compound & functional & formation enthalpy [eV per atom] \\
\hline
monoclinic LuOF & DFT (r2SCAN) & -4.1 \\